Simulation summary

Crystal & Symmetry & System & Theory & Result \\
\hline
CaIr2BP & I4mm & - & DFT (r2SCAN) & ρ$_{ab}$ (phonon-limited, 300 K) 27.16 uOhm cm; ρ$_{c}$ (phonon-limited, 300 K) 23.09 uOhm cm; EPC constant λ 0.355; 300 K electron mean free path 7.900 nm \\
orthorhombic Nb$_{2}$MgO$_{5}$ & Cmcm & on the lattice of MgTi2O5 & DFT (r2SCAN) & calculated E$_{g}$^dir 0.256 eV \\
tetragonal WHf & P4/nmm & - & SG4 & lowest optical phonon frequency at Γ (imaginary shown as negative) 95.57 cm^-1 \\
YCu2Al3 & P6/mmm & - & MGGAC & calculated band gap E$_{g}$ 0.00 eV \\
hexagonal AlRbSi & P-6m2 & on the lattice of CsAlSi & DFT (PBEsol) & calculated E$_{g}$^dir 0.295 eV \\
hexagonal Cu$_{2}$Sc & P6/mmm & - & DFT (LDA) & electronic DOS in a window of about ±0.2 eV centered on the Fermi energy 0.710 states/eV per atom; mean magnitude of the group velocity on the Fermi surface 4.451 10⁵ m/s \\
orthorhombic Cu$_{2}$PtNiSr$_{4}$P$_{4}$ & Imm2 & +2% biaxial strain in the (001) plane, other dimensions held & hybrid DFT (HSE06) & calculated band gap E$_{g}$ 0.00 eV \\
rhombohedral BiNaSeTe & R3m & - & r2SCAN+D3(BJ) & calculated E$_{g}$^dir 1.709 eV \\
tetragonal PbZrHf & P4/nmm & - & WC & electronic DOS in a window of about ±0.2 eV centered on the Fermi energy 0.757 states/eV per atom \\
orthorhombic GaRhCo$_{5}$Mo & Pmmm & - & SevenNet-l3i5 (machine-learned potential) & ΔH$_{f}$ -0.12 eV per atom \\
orthorhombic HgCdMgS$_{3}$ & Imm2 & - & rMGGAC & calculated band gap E$_{g}$ 2.07 eV \\
trigonal Hg$_{3}$Zn$_{3}$Se$_{5}$Te & P3m1 & - & DFT (r2SCAN) & unit-cell parameter a 4.214 Å; lattice constant c 21.02 Å; density 6.782 g/cm³; average nearest-neighbour interatomic distance 2.547 Å \\